Simulation summary

Task: estimate the ωB97M-V//ωB97X-D3(BJ) result for gaseous SiCl3(hfac) (name: trichloro(hexafluoroacetylacetonato)silane).
Answer: C(2p) character of the attached electron's orbital at the anion's equilibrium geometry 66 %, O(2p) character of the attached electron's orbital at the anion's equilibrium geometry 23 %, F(2p) character of the attached electron's orbital at the anion's equilibrium geometry 5 % and root-mean-square (RMS) radius of the orbital occupied by the extra electron in the geometry-optimized anion 1.9 Å